formula  symmetry  system  functional  remark  result
fluorinated monoclinic HfO2(001), with 7.6 bridging F per nm²  -  recoil ejection of Hf from the surface, kick 25° from the outward normal at a random open azimuth to the Hf atom, which has 4 Hf-O and 2 Hf-F bonds to the surface and lies 1.13 Å below the highest atom, 1.06 nm² cell at 0 K  r2SCAN+rVV10 on r2SCAN geometries  not checked against measurements  rigid dissociation energy for loss of neutral Hf (no atoms relaxed) 25.73 eV
a shorted capacitor of wurtzite Al0.67Sc0.33N (0001) on Pt(111) and under W-ended WN(0001)  -  8 cation planes thick, ordered alloy with zigzag chains of the rarer cation, fcc Pt and NiAs-type WN strained to fit the film, abrupt single-domain model, polarized toward the top interface, planes counted from the interface that the polarization points away from  r2SCAN+rVV10  not checked against measurements  mean Bader charge per cation in cation plane 1 2.23 e; mean Bader charge per cation in cation plane 2 2.23 e; mean Bader charge per cation in cation plane 3 2.23 e; mean Bader charge per cation in cation plane 4 2.23 e; mean Bader charge per cation in cation plane 5 2.23 e; mean Bader charge per cation in cation plane 6 2.23 e
8-formula-unit BaTiO3 perovskite supercell with 1 Na substituted for Ba and 1 F for O  -  lowest-energy configuration found, zero stress, space group P1, pseudocubic axes a ≤ b ≤ c, single-domain response at 0 K and constant strain  r2SCAN+rVV10 with PBEsol's Born charges and ε∞  this method missed its lab check; a very soft mode makes the permittivity uncertain along one axis; functionals disagree over twofold along one direction; functionals give different space groups; the cell is polar, so this may be a frozen ferroelectric's response; its force constants are noisier than usual  directionally averaged static relative permittivity ε_r 166; ε_s along a 428; b-axis static dielectric constant 41.4; static dielectric constant along c 29.7
α-cristobalite SiO2(101) surface with 4.9 single silanol groups per nm²  -  band of the Si-O stretch of O bonded to Ru and Si (one mode per cell) at the reacting site before the step O-Ru(C5H5)(CO)2* + H2O → O-Ru(OH)(CO)2* + CpH (earlier: RuCpEt(CO)2 binds at O-H and loses Et as C2H6), computational cell 1.6 nm² in area  r2SCAN+rVV10  such values missed their lab check in r2SCAN+rVV10  wave number (harmonic) 1000 cm⁻¹; harmonic band position after H → D exchange 1001 cm⁻¹
In-Zn-O in the amorphous phase (In:Zn at. ratio 5:1)  -  O atom (bonded to 3 In and 1 Zn; to 3 In without the defect; 3.03 Å from the defect) at an O vacancy holding one H (charge +1; as H on metal; the missing O was bonded to 4 In; nearest metals In at 2.0 Å, In at 2.4 Å, In at 2.5 Å, In at 2.7 Å and Zn at 3.1 Å)  LAK on r2SCAN geometries  such values missed their lab check; a learned potential made the glass  ¹⁷O quadrupole coupling C_Q (eQV_zz/h) -2.69 MHz
(111) face of bare silver  -  ordered monolayer of the phosphonic acid C7H9O3P (R-PO(OH)2 → RPO3H* + ½ H2, R = benzyl), molecular coverage 4.63 nm⁻², 2 per periodic cell  r2SCAN+rVV10 on rev-vdW-DF2 geometries  not checked against measurements  monolayer formation energy per molecule from the uncoated substrate and the vapor (negative values favorable) -1.79 eV; substrate work function before coating 4.53 eV
[VO(C2H4NO2)(H2O)3]⁺(aq)  -  distorted octahedral, doublet, ligand bound by 1 amine N and 1 carboxyl O; ligand, in any protonation state: glycinate  ωB97M-V/SMD//B3LYP-D4 with no outer waters  -  IAO charge on V 1.41 e; q_IAO(glycinate) -0.38 e; O(oxo) IAO charge -0.51 e; mean IAO fragment charge per aquo ligand 0.16 e; maximum hydrogen IAO charge 0.450 e; N_α − N_β on V 1.14
amorphous Ga2O3  -  H atom (neighbours Ga at 1.66 Å (which has 3 O), Ga at 1.75 Å (3 O); nearest O at 2.68 and 2.69 Å; H at 2.26 Å) at an O vacancy holding two H (charge 0; as two H on metals; the missing O was bonded to 3 Ga; nearest metals Ga at 1.8 Å, Ga at 1.9 Å, Ga at 2.0 Å, Ga at 2.8 Å and Ga at 3.2 Å)  HSE06 on r2SCAN geometries  such values missed their lab check, which had only other elements; a learned potential made the glass  ²H quadrupole coupling constant C_Q 0.081 MHz; EFG asymmetry parameter η 0.20
Si(100)-(2×1), with one OH and one H on each dimer, and every OH on the same side of the row  -  surface Si atom (bonded to O and 2 Si, and to O of the adsorbate; 1.5 Å below the adsorbate-free surface's top heavy atom) beside reacted SO2 (inserted into a surface Si-Si bond), coverage 0.85 per nm²  r2SCAN on r2SCAN+rVV10 geometries  the surface is metastable, as it has a lower form; other products may be lower  initial-state Bader charge of Si (no core hole) 1.53 e; q_Bader(Si) with the core hole (hole charge included) 0.81 e
cubic iridium (Ir)  Fm-3m  randomly distributed As_Ir substitutional defects, c = 2.9/100 per lattice site  LDA on PBEsol geometries  -  Fermi-level DOS per atom 0.91 states/(eV atom)
the gas-phase abstraction Al(CH3CH(CH3)O)(CH3)2 + O → Al(CH3C(CH3)O)(CH3)2 + OH  -  -  ωB97M-V//ωB97X-D3(BJ)  this method missed its lab check on activation energies; the saddle lies below the separated products  ΔH‡ (298 K, triplet path, vs. separated reactants) -124.6 kJ/mol
H2* → 2 H* over amidinate-covered Ru(0001) at a Me-amd density of 3.1 nm⁻²  -  1.59 nm² cell, Me-amd: N,N'-dimethylacetamidinate  r2SCAN+rVV10//rev-vdW-DF2  not checked against measurements; an adsorbed state may be short-lived  energy change of the surface reaction, each species adsorbed on its own -0.90 eV
vitreous Zn2SiO4  -  reaction Zn-O + H2 → Zn-H + H-O of one molecule with one Zn-O bond, one representative scissile bond (1.94 Å), attacked Zn centre bound to 4 O, leaving-group O bound to 1 Si and 2 Zn at 101° and 134° to the scissile bond  rev-vdW-DF2 on r2SCAN+rVV10 geometries  barely checked against measurements; a learned potential made the glass; other bonds change too; probably about 0.2 eV too low, to judge by coupled cluster on molecules; the search is unsure in glasses with a metal; reducing the cations instead may be far more favourable  E_TS (vs. free gas + empty glass) 1.95 eV; barrier to reaction from the molecule's energetically most favourable state beside the bond 1.40 eV
In-Zn-O in the amorphous phase (In:Zn at. ratio 1:3)  -  Zn atom (bonded to 4 O; 2.97 Å from the defect) at an O vacancy (charge +2; the missing O was bonded to 2 In and 1 Zn; nearest metals In at 2.4 Å, In at 2.4 Å, Zn at 2.7 Å, Zn at 3.0 Å and Zn at 3.4 Å)  r²SCAN  such values missed their lab check; a learned potential made the glass  ⁶⁷Zn NMR quadrupolar coupling parameter C_Q 46.2 MHz; EFG asymmetry parameter η 0.69
reaction Rh(C2H4)2(acac)* → Rh(CH3C(O)CHC(CH2)O)(C2H4)2* + H* on Rh(111) precovered with 5.7 NH per nm²  -  1.57 nm² cell, acac: acetylacetonate  r2SCAN+rVV10//rev-vdW-DF2  the same calculation in rev-vdW-DF2 missed its lab check on clean surfaces' barriers; the barrier may be far too high, as the path may not begin at the reactant's lowest pose; the slab's lower magnetic state isn't used  activation barrier relative to the adsorbed reactant 0.68 eV
shorted FeCAP made of (001)-oriented Pca21 Hf0.5Zr0.5O2 and (100)-oriented, oxygen-terminated RuO2 electrodes  -  8 cation planes thick, ordered alloy, rutile RuO2 strained to fit the film, abrupt single-domain model, polarization counted from cubic fluorite, with 1/2 O added and 1/2 H added for each outermost cation at its top interface, polarized away from the top interface, at the interface that the polarization points toward  r2SCAN+rVV10  not checked against measurements; the film became distorted at an interface; the film reconstructed here  density of atomic contacts across the interface between film-side Zr and electrode-side O 6.3 per nm²; shortest contact distance between film Zr and electrode O atoms 2.04 Å; avg. contact length, film Zr to electrode O 2.22 Å; density of atomic contacts across the interface between film-side Hf and electrode-side Ru 6.3 per nm²; shortest contact distance between film Hf and electrode Ru atoms 2.67 Å; avg. contact length, film Hf to electrode Ru 3.22 Å
InGaZnO4  P2/m  Mg on Zn's site next to W on In's site, Ga and Zn ordered in rows, charge +2, spin 1/2, on the In site with 6 O at a mean 2.19 Å, about C1 symmetry, nucleus: W with 6 O at 1.92 to 2.04 Å, part of the defect and with the most spin  DD-PBE0 on HSE06 geometries  transition-metal guests' couplings missed their lab check; sensitive to the k-mesh; the orbital term is left out, and may be large; the isotropic part lacks core polarization  ¹⁸³W anisotropic HFCC (A∥ − A_iso)/2 -33.4 MHz
In-Ga-O in the amorphous phase (In:Ga at. ratio 1:5)  -  Ga atom (bonded to 5 O at 1.86 to 2.06 Å), defect-free quenched configuration #6  HSE06 on r2SCAN geometries  such values missed their lab check; a learned potential made the glass  gallium-71 quadrupolar coupling C_Q 10.8 MHz
gas-phase abstraction Ru(CH3)Cp(CO)2 + O → Ru(CH2)Cp(CO)2 + OH  -  -  r2SCAN-D4 on a saddle from the learned potential OrbMol-v2  not checked against measurements; DFT didn't confirm this saddle  transition-state electronic energy relative to the separated reactants, triplet path, step 2 of 2 -46.4 kJ/mol
bare bixbyite In2O3(111)  -  etch step COF2(g) → COF (on 1 In and 1 O) + F (on 2 In), with the surface's In-O parted (COF2 breaking its C-F bond), 1.78 nm² cell  r2SCAN+rVV10  not checked against measurements  relative energy of the product (separated reactants = 0) -2.42 eV
tetragonal Ru2Al3  I4/mmm  Be diffusing by the vacancy mechanism, replacing ruthenium, with a ruthenium-site vacancy as its partner  r²SCAN  this method missed its lab check  activation energy for diffusion with a frozen-in vacancy concentration 2.87 eV
non-crystalline In–Ga–Zn oxide with [In]:[Ga]:[Zn] = 2:1:3  -  Zn atom (bonded to 4 O; 3.25 Å from the defect) at an O vacancy (charge 0; the missing O was bonded to 3 In and 1 Zn; nearest metals In at 2.2 Å, In at 2.3 Å, Zn at 2.4 Å, Zn at 3.2 Å and Zn at 3.2 Å)  HSE06 on r2SCAN geometries  such values missed their lab check; a learned potential made the glass; it may ionize in a larger cell; includes a lasting rearrangement of the glass; the sign means little, as η is near 1  ⁶⁷Zn NMR quadrupolar coupling parameter C_Q 20.3 MHz
vitreous GeS2  -  one CO molecule  r2SCAN on r2SCAN+rVV10 geometries  not checked against measurements; a learned potential made the glass  solution energy E_sol at the lowest-energy site (gas-phase reference, negative = bound, median over 5 simulation cells) -0.08 eV
beta-silicon nitride  -  nearest-neighbor B(Si)–Ge(Si) pair, most favourable atomic arrangement for each defect charge  HSE  not checked against measurements  V_rel (q = 0) -2.7 Å3